Relaxed structures from a DFT study of the reaction Al(CH3)2* → AlCH3* + CH3* (decomposition of an adsorbed fragment; the group's CH3 moves to a surface Ge atom that is three or more bonds from its site, and its Al atom bonds to a surface Ge atom that is bonded to its site) at neighbouring atoms of two dimers in one row (Ge-Al(CH3)2 and Ge-CH3) on otherwise clean Ge(001)-2×1

They can include metastable forms and reference structures, such as a clean host or a free molecule. Learned potentials proposed many of the starting structures, and made any amorphous part.

A slab (AlC3Ge112H41), relaxed in r2SCAN+rVV10 with the first 64 atoms held:
157
Lattice="16.001 0 0 0 16.001 0 0 0 27.5" pbc="T T F"
H 2 0.829 6
H 6 0.829 6
H 10.001 0.829 6
H 14.001 0.829 6
H 2 3.171 6
H 6 3.171 6
H 10.001 3.171 6
H 14.001 3.171 6
H 2 4.829 6
H 6 4.829 6
H 10.001 4.829 6
H 14.001 4.829 6
H 2 7.171 6
H 6 7.171 6
H 10.001 7.171 6
H 14.001 7.171 6
H 2 8.83 6
H 6 8.83 6
H 10.001 8.83 6
H 14.001 8.83 6
H 2 11.172 6
H 6 11.172 6
H 10.001 11.172 6
H 14.001 11.172 6
H 2 12.83 6
H 6 12.83 6
H 10.001 12.83 6
H 14.001 12.83 6
H 2 15.172 6
H 6 15.172 6
H 10.001 15.172 6
H 14.001 15.172 6
Ge 2 2 7
Ge 6 2 7
Ge 10.001 2 7
Ge 14.001 2 7
Ge 2 6 7
Ge 6 6 7
Ge 10.001 6 7
Ge 14.001 6 7
Ge 2 10.001 7
Ge 6 10.001 7
Ge 10.001 10.001 7
Ge 14.001 10.001 7
Ge 2 14.001 7
Ge 6 14.001 7
Ge 10.001 14.001 7
Ge 14.001 14.001 7
Ge 0 2 8.414
Ge 4 2 8.414
Ge 8.001 2 8.414
Ge 12.001 2 8.414
Ge 0 6 8.414
Ge 4 6 8.414
Ge 8.001 6 8.414
Ge 12.001 6 8.414
Ge 0 10.001 8.414
Ge 4 10.001 8.414
Ge 8.001 10.001 8.414
Ge 12.001 10.001 8.414
Ge 0 14.001 8.414
Ge 4 14.001 8.414
Ge 8.001 14.001 8.414
Ge 12.001 14.001 8.414
Ge 4.054 0.006 9.825
Ge 7.97 0.003 9.821
Ge 12.04 0.006 9.836
Ge 15.972 0.001 9.829
Ge 4.01 3.998 9.816
Ge 7.953 3.986 9.836
Ge 12.037 3.978 9.827
Ge 15.955 4.003 9.809
Ge 4.053 8.007 9.814
Ge 7.987 8.001 9.821
Ge 12.059 8.008 9.82
Ge 15.976 8.004 9.831
Ge 4.02 11.997 9.832
Ge 7.955 12.003 9.833
Ge 12.016 12 9.832
Ge 15.942 11.999 9.815
Ge 2.021 0.002 11.144
Ge 1.974 4.007 11.144
Ge 2.028 8.006 11.141
Ge 10.03 8.02 11.13
Ge 1.967 12.001 11.141
Ge 9.998 3.983 11.161
Ge 9.98 11.938 11.17
Ge 9.994 15.991 11.161
Ge 6.023 0.016 11.336
Ge 14.008 0.001 11.34
Ge 5.967 4.018 11.309
Ge 14.006 4.023 11.31
Ge 6.017 8.023 11.304
Ge 14.015 8.017 11.336
Ge 5.987 11.986 11.336
Ge 13.985 11.985 11.318
Ge 1.996 2.004 12.528
Ge 2.011 6.007 12.535
Ge 10.116 6.001 12.455
Ge 1.986 10.004 12.535
Ge 1.995 14.003 12.531
Ge 10.004 13.984 12.515
Ge 9.973 1.934 12.642
Ge 9.995 9.965 12.581
Ge 6.004 6.021 12.741
Ge 5.966 2.039 12.794
Ge 14.028 2.026 12.767
Ge 13.99 6.013 12.781
Ge 6.023 9.992 12.817
Ge 13.943 10.007 12.812
Ge 5.973 14.002 12.772
Ge 14.003 13.986 12.775
Ge 8.183 6.038 13.88
Ge 3.891 1.897 14.132
Ge 0.092 2.149 14.127
Ge 11.975 2.249 14.132
Ge 0.081 5.883 14.109
Ge 11.906 5.942 14.103
Ge 3.935 6.155 14.125
Ge 3.911 9.885 14.116
Ge 0.055 10.145 14.116
Ge 11.917 13.813 14.099
Ge 0.08 13.872 14.123
Ge 8.073 13.918 14.069
Ge 3.902 14.138 14.13
Ge 7.992 2.266 14.239
Ge 8.117 9.987 14.167
Ge 11.852 10.1 14.152
Ge 0.971 0.006 14.905
Ge 11.316 0.042 14.89
Ge 8.838 0.084 14.894
Ge 3.011 4.037 14.916
Ge 0.963 8.019 14.895
Ge 3.006 12.005 14.913
Ge 11.301 7.993 15.31
Ge 8.784 7.936 15.44
Ge 8.868 11.991 15.43
Ge 8.896 4.206 15.485
Ge 3.364 0.014 15.737
Ge 0.618 4.026 15.739
Ge 11.457 4.096 15.724
Ge 3.349 8.026 15.722
Ge 0.615 12.003 15.736
Ge 11.421 11.994 15.765
Al 7.677 6.044 16.624
H 6.861 12.104 17.029
H 5.355 5.123 17.113
H 13.091 7.963 17.12
C 12.001 7.949 17.152
C 7.941 12.065 17.172
H 5.4 6.844 17.543
C 5.97 5.913 17.555
H 11.67 7.039 17.654
H 11.649 8.82 17.704
H 8.196 11.171 17.743
H 8.267 12.945 17.726
H 6.152 5.638 18.598

A slab (AlC3Ge112H41), relaxed in r2SCAN+rVV10 with the first 64 atoms held:
157
Lattice="16.001 0 0 0 16.001 0 0 0 27.5" pbc="T T F"
H 2 0.829 6
H 6 0.829 6
H 10.001 0.829 6
H 14.001 0.829 6
H 2 3.171 6
H 6 3.171 6
H 10.001 3.171 6
H 14.001 3.171 6
H 2 4.829 6
H 6 4.829 6
H 10.001 4.829 6
H 14.001 4.829 6
H 2 7.171 6
H 6 7.171 6
H 10.001 7.171 6
H 14.001 7.171 6
H 2 8.83 6
H 6 8.83 6
H 10.001 8.83 6
H 14.001 8.83 6
H 2 11.172 6
H 6 11.172 6
H 10.001 11.172 6
H 14.001 11.172 6
H 2 12.83 6
H 6 12.83 6
H 10.001 12.83 6
H 14.001 12.83 6
H 2 15.172 6
H 6 15.172 6
H 10.001 15.172 6
H 14.001 15.172 6
Ge 2 2 7
Ge 6 2 7
Ge 10.001 2 7
Ge 14.001 2 7
Ge 2 6 7
Ge 6 6 7
Ge 10.001 6 7
Ge 14.001 6 7
Ge 2 10.001 7
Ge 6 10.001 7
Ge 10.001 10.001 7
Ge 14.001 10.001 7
Ge 2 14.001 7
Ge 6 14.001 7
Ge 10.001 14.001 7
Ge 14.001 14.001 7
Ge 0 2 8.414
Ge 4 2 8.414
Ge 8.001 2 8.414
Ge 12.001 2 8.414
Ge 0 6 8.414
Ge 4 6 8.414
Ge 8.001 6 8.414
Ge 12.001 6 8.414
Ge 0 10.001 8.414
Ge 4 10.001 8.414
Ge 8.001 10.001 8.414
Ge 12.001 10.001 8.414
Ge 0 14.001 8.414
Ge 4 14.001 8.414
Ge 8.001 14.001 8.414
Ge 12.001 14.001 8.414
Ge 4.06 0.004 9.827
Ge 7.988 0.001 9.828
Ge 12.038 0.003 9.841
Ge 15.969 -0.001 9.836
Ge 4.014 3.995 9.819
Ge 7.948 4 9.815
Ge 12.034 3.99 9.806
Ge 15.951 3.997 9.815
Ge 4.049 8.006 9.815
Ge 7.969 8.004 9.813
Ge 12.052 8.011 9.815
Ge 15.981 8.006 9.822
Ge 4.026 11.999 9.836
Ge 7.966 11.99 9.841
Ge 12.018 11.995 9.833
Ge 15.938 12.004 9.822
Ge 2.026 -0.001 11.144
Ge 9.993 3.947 11.11
Ge 1.974 3.998 11.144
Ge 2.024 8.005 11.143
Ge 10.011 8.024 11.12
Ge 1.968 12.007 11.142
Ge 9.996 11.98 11.193
Ge 10.004 15.986 11.183
Ge 6.034 0.007 11.332
Ge 5.975 3.992 11.312
Ge 13.989 3.978 11.31
Ge 6.009 8.019 11.312
Ge 14.016 8.026 11.319
Ge 5.994 12 11.345
Ge 13.978 12.028 11.334
Ge 14.006 15.991 11.351
Ge 10.066 5.985 12.392
Ge 1.995 1.999 12.536
Ge 2.011 6.002 12.527
Ge 1.987 10.006 12.53
Ge 1.995 14.004 12.541
Ge 10.011 1.999 12.56
Ge 9.949 9.948 12.599
Ge 10.046 13.986 12.562
Ge 5.977 6.004 12.732
Ge 14.05 6.002 12.725
Ge 5.998 2.013 12.804
Ge 13.979 1.998 12.804
Ge 5.996 9.997 12.815
Ge 13.984 10.021 12.788
Ge 6.008 14.011 12.796
Ge 13.941 14.006 12.84
Ge 8.157 5.987 13.871
Ge 11.943 5.959 13.988
Ge 3.908 1.879 14.135
Ge 11.879 1.929 14.134
Ge 0.077 2.133 14.126
Ge 0.096 5.877 14.115
Ge 3.921 6.143 14.127
Ge 3.895 9.89 14.122
Ge 0.069 10.157 14.124
Ge 0.066 13.88 14.122
Ge 8.109 13.93 14.112
Ge 3.917 14.143 14.133
Ge 8.088 2.089 14.169
Ge 8.073 10.023 14.191
Ge 11.915 10.249 14.157
Ge 11.854 13.978 14.204
Ge 0.977 0.002 14.917
Ge 3.015 4.013 14.914
Ge 0.96 8.021 14.895
Ge 11.126 8.069 14.878
Ge 3.005 12.02 14.918
Ge 9.095 15.999 14.971
Ge 11.305 4.011 15.318
Ge 8.814 4.104 15.434
Ge 8.706 7.931 15.409
Ge 8.859 12 15.462
Ge 3.37 0.009 15.747
Ge 0.622 4.008 15.734
Ge 3.344 8.021 15.724
Ge 0.614 12.02 15.742
Ge 11.461 15.992 15.686
Ge 11.406 12.071 15.795
Al 7.758 5.972 16.635
C 12.041 4.117 17.14
H 13.13 4.128 17.089
H 6.852 12.094 17.059
H 5.432 5.127 17.187
C 7.931 12.046 17.204
H 5.495 6.877 17.468
H 11.691 5.024 17.633
C 6.052 5.943 17.569
H 11.718 3.245 17.708
H 8.181 11.146 17.766
H 8.262 12.919 17.766
H 6.214 5.76 18.635

A slab (AlC3Ge112H41), relaxed in r2SCAN+rVV10 with the first 64 atoms held:
157
Lattice="16.001 0 0 0 16.001 0 0 0 27.5" pbc="T T F"
H 2 0.829 6
H 6 0.829 6
H 10.001 0.829 6
H 14.001 0.829 6
H 2 3.171 6
H 6 3.171 6
H 10.001 3.171 6
H 14.001 3.171 6
H 2 4.829 6
H 6 4.829 6
H 10.001 4.829 6
H 14.001 4.829 6
H 2 7.171 6
H 6 7.171 6
H 10.001 7.171 6
H 14.001 7.171 6
H 2 8.83 6
H 6 8.83 6
H 10.001 8.83 6
H 14.001 8.83 6
H 2 11.172 6
H 6 11.172 6
H 10.001 11.172 6
H 14.001 11.172 6
H 2 12.83 6
H 6 12.83 6
H 10.001 12.83 6
H 14.001 12.83 6
H 2 15.172 6
H 6 15.172 6
H 10.001 15.172 6
H 14.001 15.172 6
Ge 2 2 7
Ge 6 2 7
Ge 10.001 2 7
Ge 14.001 2 7
Ge 2 6 7
Ge 6 6 7
Ge 10.001 6 7
Ge 14.001 6 7
Ge 2 10.001 7
Ge 6 10.001 7
Ge 10.001 10.001 7
Ge 14.001 10.001 7
Ge 2 14.001 7
Ge 6 14.001 7
Ge 10.001 14.001 7
Ge 14.001 14.001 7
Ge 0 2 8.414
Ge 4 2 8.414
Ge 8.001 2 8.414
Ge 12.001 2 8.414
Ge 0 6 8.414
Ge 4 6 8.414
Ge 8.001 6 8.414
Ge 12.001 6 8.414
Ge 0 10.001 8.414
Ge 4 10.001 8.414
Ge 8.001 10.001 8.414
Ge 12.001 10.001 8.414
Ge 0 14.001 8.414
Ge 4 14.001 8.414
Ge 8.001 14.001 8.414
Ge 12.001 14.001 8.414
Ge 4.06 0.004 9.827
Ge 7.988 0.001 9.828
Ge 12.038 0.003 9.841
Ge 15.969 -0.001 9.835
Ge 4.014 3.995 9.819
Ge 7.949 4 9.815
Ge 12.035 3.991 9.806
Ge 15.951 3.997 9.815
Ge 4.049 8.006 9.815
Ge 7.97 8.004 9.812
Ge 12.053 8.011 9.815
Ge 15.981 8.006 9.822
Ge 4.026 11.999 9.836
Ge 7.966 11.991 9.841
Ge 12.018 11.995 9.833
Ge 15.938 12.004 9.822
Ge 2.025 -0.001 11.144
Ge 9.995 3.949 11.11
Ge 1.974 3.997 11.144
Ge 2.024 8.005 11.142
Ge 10.012 8.027 11.12
Ge 1.969 12.007 11.142
Ge 9.995 11.98 11.193
Ge 10.004 15.986 11.184
Ge 6.034 0.006 11.332
Ge 5.975 3.991 11.311
Ge 13.99 3.979 11.311
Ge 6.01 8.019 11.311
Ge 14.017 8.027 11.319
Ge 5.994 12 11.344
Ge 13.978 12.027 11.334
Ge 14.006 15.991 11.351
Ge 10.067 5.987 12.391
Ge 1.996 1.999 12.535
Ge 2.011 6.002 12.525
Ge 1.987 10.005 12.531
Ge 1.996 14.003 12.54
Ge 10.01 2 12.56
Ge 9.951 9.949 12.6
Ge 10.046 13.986 12.562
Ge 5.979 6.003 12.731
Ge 14.051 6.003 12.725
Ge 5.998 2.013 12.804
Ge 13.98 1.998 12.804
Ge 5.997 9.997 12.815
Ge 13.984 10.021 12.79
Ge 6.008 14.011 12.795
Ge 13.941 14.006 12.84
Ge 8.158 5.987 13.87
Ge 11.945 5.957 13.99
Ge 3.908 1.878 14.134
Ge 11.879 1.929 14.133
Ge 0.078 2.132 14.125
Ge 0.097 5.878 14.115
Ge 3.92 6.142 14.123
Ge 3.897 9.889 14.122
Ge 0.07 10.155 14.125
Ge 0.067 13.88 14.121
Ge 8.108 13.928 14.112
Ge 3.917 14.142 14.133
Ge 8.087 2.089 14.169
Ge 8.073 10.024 14.191
Ge 11.915 10.246 14.158
Ge 11.854 13.974 14.203
Ge 0.978 0.002 14.916
Ge 3.014 4.012 14.912
Ge 0.964 8.021 14.898
Ge 11.127 8.065 14.882
Ge 3.005 12.019 14.918
Ge 9.094 15.998 14.97
Ge 11.305 4.01 15.319
Ge 8.813 4.105 15.434
Ge 8.706 7.931 15.407
Ge 8.861 12 15.463
Ge 3.371 0.008 15.746
Ge 0.622 4.008 15.733
Ge 3.352 8.017 15.724
Ge 0.615 12.019 15.741
Ge 11.46 15.991 15.682
Ge 11.408 12.069 15.797
Al 7.757 5.976 16.637
H 5.371 5.235 17.043
C 12.045 4.121 17.138
H 13.133 4.152 17.084
H 6.853 12.082 17.058
C 7.932 12.046 17.204
H 11.68 5.019 17.636
C 6.044 5.926 17.56
H 5.554 6.899 17.621
H 11.74 3.241 17.705
H 8.19 11.151 17.771
H 8.253 12.925 17.763
H 6.183 5.544 18.575

A slab (AlC3Ge112H43), relaxed in r2SCAN+rVV10 with the first 64 atoms held:
159
Lattice="16.001 0 0 0 16.001 0 0 0 27.5" pbc="T T F"
H 2 0.829 6
H 6 0.829 6
H 10.001 0.829 6
H 14.001 0.829 6
H 2 3.171 6
H 6 3.171 6
H 10.001 3.171 6
H 14.001 3.171 6
H 2 4.829 6
H 6 4.829 6
H 10.001 4.829 6
H 14.001 4.829 6
H 2 7.171 6
H 6 7.171 6
H 10.001 7.171 6
H 14.001 7.171 6
H 2 8.83 6
H 6 8.83 6
H 10.001 8.83 6
H 14.001 8.83 6
H 2 11.172 6
H 6 11.172 6
H 10.001 11.172 6
H 14.001 11.172 6
H 2 12.83 6
H 6 12.83 6
H 10.001 12.83 6
H 14.001 12.83 6
H 2 15.172 6
H 6 15.172 6
H 10.001 15.172 6
H 14.001 15.172 6
Ge 2 2 7
Ge 6 2 7
Ge 10.001 2 7
Ge 14.001 2 7
Ge 2 6 7
Ge 6 6 7
Ge 10.001 6 7
Ge 14.001 6 7
Ge 2 10.001 7
Ge 6 10.001 7
Ge 10.001 10.001 7
Ge 14.001 10.001 7
Ge 2 14.001 7
Ge 6 14.001 7
Ge 10.001 14.001 7
Ge 14.001 14.001 7
Ge 0 2 8.414
Ge 4 2 8.414
Ge 8.001 2 8.414
Ge 12.001 2 8.414
Ge 0 6 8.414
Ge 4 6 8.414
Ge 8.001 6 8.414
Ge 12.001 6 8.414
Ge 0 10.001 8.414
Ge 4 10.001 8.414
Ge 8.001 10.001 8.414
Ge 12.001 10.001 8.414
Ge 0 14.001 8.414
Ge 4 14.001 8.414
Ge 8.001 14.001 8.414
Ge 12.001 14.001 8.414
Ge 4.059 0.004 9.827
Ge 7.985 0.002 9.824
Ge 12.04 0.004 9.838
Ge 15.973 0.001 9.832
Ge 4.015 3.995 9.821
Ge 7.954 3.999 9.82
Ge 12.03 3.989 9.812
Ge 15.945 3.997 9.82
Ge 4.053 8.005 9.815
Ge 7.982 8.002 9.814
Ge 12.057 8.008 9.813
Ge 15.985 8.003 9.823
Ge 4.023 11.998 9.835
Ge 7.956 11.999 9.829
Ge 12.008 11.997 9.83
Ge 15.935 12.002 9.824
Ge 2.026 0 11.145
Ge 1.973 3.999 11.144
Ge 9.993 3.971 11.127
Ge 2.029 8.005 11.143
Ge 10.023 8.022 11.122
Ge 1.967 12.004 11.144
Ge 10.002 0.006 11.175
Ge 9.974 11.98 11.173
Ge 6.034 0.008 11.332
Ge 14.012 -0.001 11.344
Ge 5.98 3.996 11.313
Ge 13.982 3.986 11.322
Ge 6.018 8.011 11.307
Ge 14.023 8.01 11.318
Ge 5.995 11.991 11.342
Ge 13.968 12.009 11.333
Ge 10.098 5.997 12.419
Ge 1.995 2 12.536
Ge 2.015 6.002 12.53
Ge 1.992 10.004 12.533
Ge 1.999 14.003 12.538
Ge 10.033 13.996 12.527
Ge 10.011 2.007 12.568
Ge 9.981 9.973 12.553
Ge 6.002 6.004 12.741
Ge 5.997 2.015 12.804
Ge 13.977 1.998 12.809
Ge 14.029 6.001 12.754
Ge 6.009 9.984 12.81
Ge 13.989 10.002 12.787
Ge 5.996 14.006 12.786
Ge 13.977 14.003 12.812
Ge 8.186 6.006 13.878
Ge 11.923 5.984 14.029
Ge 3.907 1.879 14.134
Ge 11.877 1.928 14.145
Ge 0.078 2.134 14.128
Ge 0.096 5.874 14.117
Ge 3.933 6.142 14.122
Ge 3.907 9.88 14.124
Ge 11.878 9.996 14.088
Ge 0.074 10.141 14.128
Ge 0.08 13.877 14.128
Ge 8.106 13.959 14.085
Ge 3.914 14.138 14.136
Ge 11.875 14.083 14.139
Ge 8.081 2.117 14.18
Ge 8.11 9.946 14.151
Ge 0.981 0.005 14.919
Ge 3.017 4.015 14.911
Ge 0.975 8.01 14.903
Ge 3.013 12.009 14.919
Ge 9.084 0.025 14.975
Ge 11.319 4.009 15.326
Ge 11.254 7.958 15.306
Ge 11.274 12.019 15.329
Ge 8.82 4.123 15.449
Ge 8.755 7.904 15.446
Ge 8.777 11.976 15.387
Ge 3.374 0.009 15.748
Ge 11.457 -0.001 15.718
Ge 0.627 4.008 15.735
Ge 3.363 8.012 15.727
Ge 0.623 12.008 15.741
Al 7.711 5.989 16.64
H 11.826 7.936 16.737
H 11.79 11.985 16.781
H 5.34 5.167 17.041
H 13.131 4.102 17.11
C 12.041 4.093 17.155
C 8.066 12.032 17.22
H 6.977 12.069 17.187
H 11.693 5 17.649
C 5.998 5.872 17.56
H 5.484 6.832 17.632
H 11.713 3.221 17.719
H 8.443 12.914 17.737
H 8.379 11.136 17.756
H 6.152 5.487 18.572

A slab (AlC3Ge112H41), relaxed in r2SCAN+rVV10 with the first 64 atoms held:
157
Lattice="16.001 0 0 0 16.001 0 0 0 27.5" pbc="T T F"
H 2 0.829 6
H 6 0.829 6
H 10.001 0.829 6
H 14.001 0.829 6
H 2 3.171 6
H 6 3.171 6
H 10.001 3.171 6
H 14.001 3.171 6
H 2 4.829 6
H 6 4.829 6
H 10.001 4.829 6
H 14.001 4.829 6
H 2 7.171 6
H 6 7.171 6
H 10.001 7.171 6
H 14.001 7.171 6
H 2 8.83 6
H 6 8.83 6
H 10.001 8.83 6
H 14.001 8.83 6
H 2 11.172 6
H 6 11.172 6
H 10.001 11.172 6
H 14.001 11.172 6
H 2 12.83 6
H 6 12.83 6
H 10.001 12.83 6
H 14.001 12.83 6
H 2 15.172 6
H 6 15.172 6
H 10.001 15.172 6
H 14.001 15.172 6
Ge 2 2 7
Ge 6 2 7
Ge 10.001 2 7
Ge 14.001 2 7
Ge 2 6 7
Ge 6 6 7
Ge 10.001 6 7
Ge 14.001 6 7
Ge 2 10.001 7
Ge 6 10.001 7
Ge 10.001 10.001 7
Ge 14.001 10.001 7
Ge 2 14.001 7
Ge 6 14.001 7
Ge 10.001 14.001 7
Ge 14.001 14.001 7
Ge 0 2 8.414
Ge 4 2 8.414
Ge 8.001 2 8.414
Ge 12.001 2 8.414
Ge 0 6 8.414
Ge 4 6 8.414
Ge 8.001 6 8.414
Ge 12.001 6 8.414
Ge 0 10.001 8.414
Ge 4 10.001 8.414
Ge 8.001 10.001 8.414
Ge 12.001 10.001 8.414
Ge 0 14.001 8.414
Ge 4 14.001 8.414
Ge 8.001 14.001 8.414
Ge 12.001 14.001 8.414
Ge 4.058 0.005 9.824
Ge 7.982 -0.001 9.825
Ge 12.044 0.004 9.835
Ge 15.979 0.003 9.824
Ge 4.012 3.996 9.821
Ge 7.956 3.999 9.823
Ge 12.029 3.988 9.813
Ge 15.937 3.998 9.823
Ge 4.056 8.004 9.814
Ge 7.991 8.009 9.826
Ge 12.065 8.011 9.818
Ge 15.988 8 9.82
Ge 4.021 11.997 9.833
Ge 7.945 11.998 9.828
Ge 12.005 11.995 9.832
Ge 15.934 12 9.821
Ge 2.025 0.004 11.143
Ge 1.967 4.001 11.143
Ge 9.996 3.983 11.131
Ge 2.031 8.001 11.139
Ge 10.04 8.018 11.143
Ge 1.966 12.002 11.141
Ge 10.007 0.021 11.172
Ge 9.964 11.964 11.173
Ge 6.027 0.015 11.33
Ge 14.021 0.014 11.33
Ge 5.976 3.999 11.31
Ge 13.975 3.997 11.33
Ge 6.017 8.006 11.307
Ge 14.034 7.989 11.319
Ge 5.987 11.984 11.345
Ge 13.967 11.996 11.328
Ge 10.116 5.999 12.447
Ge 1.992 2.001 12.536
Ge 2.01 6.003 12.532
Ge 1.987 10.002 12.527
Ge 1.995 14.002 12.529
Ge 9.997 13.987 12.517
Ge 10.008 2.013 12.571
Ge 9.944 9.985 12.604
Ge 6.007 6.002 12.745
Ge 5.992 2.02 12.803
Ge 13.971 2.002 12.807
Ge 13.983 5.997 12.786
Ge 5.998 9.975 12.814
Ge 13.992 9.987 12.775
Ge 5.971 14.009 12.774
Ge 14.008 14.008 12.774
Ge 8.19 6.004 13.879
Ge 3.902 1.884 14.133
Ge 11.874 1.944 14.145
Ge 0.071 2.138 14.127
Ge 0.078 5.871 14.109
Ge 3.932 6.143 14.121
Ge 11.895 6.091 14.107
Ge 11.924 9.774 14.131
Ge 3.897 9.873 14.121
Ge 0.072 10.129 14.117
Ge 0.084 13.88 14.122
Ge 8.067 13.98 14.083
Ge 3.9 14.139 14.133
Ge 11.918 14.137 14.102
Ge 8.071 2.146 14.18
Ge 8.063 9.875 14.205
Ge 0.977 0.012 14.914
Ge 3.013 4.021 14.913
Ge 0.967 7.998 14.901
Ge 3.003 12.003 14.908
Ge 11.208 11.952 14.901
Ge 9.051 0.043 14.972
Ge 11.325 4.037 15.318
Ge 8.732 11.965 15.334
Ge 8.82 4.132 15.471
Ge 8.847 7.859 15.462
Ge 3.369 0.011 15.745
Ge 11.437 0.01 15.722
Ge 0.622 4.014 15.733
Ge 3.354 8.009 15.728
Ge 0.612 12.001 15.729
Ge 11.409 7.923 15.759
Al 7.659 6.014 16.626
H 5.335 5.05 17.002
H 13.119 4.034 17.123
C 12.029 4.056 17.157
C 8.316 12.07 17.253
H 7.235 12.133 17.378
C 5.945 5.792 17.527
H 5.373 6.719 17.603
H 11.669 3.184 17.703
H 11.705 4.964 17.665
H 8.785 12.95 17.691
H 8.684 11.173 17.751
H 6.117 5.411 18.539

A slab (AlC3Ge112H41), relaxed in r2SCAN+rVV10 with the first 64 atoms held:
157
Lattice="16.001 0 0 0 16.001 0 0 0 27.5" pbc="T T F"
H 2 0.829 6
H 6 0.829 6
H 10.001 0.829 6
H 14.001 0.829 6
H 2 3.171 6
H 6 3.171 6
H 10.001 3.171 6
H 14.001 3.171 6
H 2 4.829 6
H 6 4.829 6
H 10.001 4.829 6
H 14.001 4.829 6
H 2 7.171 6
H 6 7.171 6
H 10.001 7.171 6
H 14.001 7.171 6
H 2 8.83 6
H 6 8.83 6
H 10.001 8.83 6
H 14.001 8.83 6
H 2 11.172 6
H 6 11.172 6
H 10.001 11.172 6
H 14.001 11.172 6
H 2 12.83 6
H 6 12.83 6
H 10.001 12.83 6
H 14.001 12.83 6
H 2 15.172 6
H 6 15.172 6
H 10.001 15.172 6
H 14.001 15.172 6
Ge 2 2 7
Ge 6 2 7
Ge 10.001 2 7
Ge 14.001 2 7
Ge 2 6 7
Ge 6 6 7
Ge 10.001 6 7
Ge 14.001 6 7
Ge 2 10.001 7
Ge 6 10.001 7
Ge 10.001 10.001 7
Ge 14.001 10.001 7
Ge 2 14.001 7
Ge 6 14.001 7
Ge 10.001 14.001 7
Ge 14.001 14.001 7
Ge 0 2 8.414
Ge 4 2 8.414
Ge 8.001 2 8.414
Ge 12.001 2 8.414
Ge 0 6 8.414
Ge 4 6 8.414
Ge 8.001 6 8.414
Ge 12.001 6 8.414
Ge 0 10.001 8.414
Ge 4 10.001 8.414
Ge 8.001 10.001 8.414
Ge 12.001 10.001 8.414
Ge 0 14.001 8.414
Ge 4 14.001 8.414
Ge 8.001 14.001 8.414
Ge 12.001 14.001 8.414
Ge 4.058 0.004 9.826
Ge 7.984 0.001 9.824
Ge 12.039 0.004 9.839
Ge 15.974 0.001 9.83
Ge 4.013 3.995 9.82
Ge 7.952 3.999 9.818
Ge 12.03 3.99 9.81
Ge 15.946 3.997 9.819
Ge 4.053 8.005 9.814
Ge 7.982 8.004 9.817
Ge 12.055 8.01 9.816
Ge 15.985 8.003 9.822
Ge 4.023 11.998 9.835
Ge 7.956 11.998 9.834
Ge 12.007 11.996 9.833
Ge 15.935 12.002 9.823
Ge 2.026 0.001 11.144
Ge 1.972 3.999 11.144
Ge 9.994 3.967 11.122
Ge 2.028 8.003 11.142
Ge 10.024 8.024 11.132
Ge 1.967 12.004 11.142
Ge 10.002 0.005 11.176
Ge 9.977 11.976 11.186
Ge 6.031 0.011 11.33
Ge 14.013 0.003 11.34
Ge 5.977 3.994 11.31
Ge 13.983 3.985 11.318
Ge 6.015 8.01 11.308
Ge 14.023 8.008 11.317
Ge 5.992 11.992 11.344
Ge 13.969 12.011 11.332
Ge 10.092 5.996 12.419
Ge 1.995 2 12.537
Ge 2.015 6.002 12.53
Ge 1.989 10.003 12.53
Ge 1.997 14.002 12.535
Ge 10.024 13.991 12.538
Ge 10.009 2.008 12.564
Ge 9.952 9.97 12.583
Ge 5.998 6.001 12.738
Ge 5.996 2.015 12.804
Ge 13.977 2 12.807
Ge 14.031 5.999 12.752
Ge 6 9.984 12.812
Ge 13.995 10.002 12.783
Ge 5.991 14.01 12.785
Ge 13.981 14.007 12.807
Ge 8.178 5.992 13.877
Ge 11.929 5.982 14.029
Ge 3.907 1.88 14.135
Ge 11.876 1.932 14.137
Ge 0.076 2.135 14.128
Ge 0.095 5.873 14.115
Ge 3.931 6.14 14.123
Ge 3.901 9.879 14.123
Ge 11.899 10.005 14.101
Ge 0.075 10.14 14.126
Ge 0.079 13.879 14.124
Ge 8.092 13.962 14.096
Ge 3.911 14.14 14.134
Ge 11.888 14.097 14.14
Ge 8.081 2.117 14.175
Ge 8.079 9.944 14.183
Ge 0.979 0.007 14.917
Ge 3.017 4.015 14.916
Ge 0.972 8.008 14.903
Ge 3.008 12.01 14.913
Ge 9.082 0.025 14.975
Ge 11.319 4.009 15.322
Ge 11.262 7.959 15.317
Ge 11.288 12.028 15.342
Ge 8.748 7.891 15.444
Ge 8.772 11.98 15.394
Ge 8.821 4.117 15.455
Ge 3.372 0.009 15.747
Ge 11.458 0.011 15.714
Ge 0.626 4.008 15.736
Ge 3.359 8.011 15.728
Ge 0.617 12.01 15.738
Al 7.697 5.982 16.639
H 5.34 5.126 17.042
C 12.046 4.087 17.148
H 13.135 4.086 17.101
C 8.065 12.049 17.228
H 6.976 12.094 17.198
H 11.706 4.998 17.641
C 5.986 5.842 17.559
H 5.457 6.794 17.63
H 11.71 3.218 17.715
H 8.451 12.931 17.739
H 8.375 11.154 17.767
H 6.147 5.461 18.572
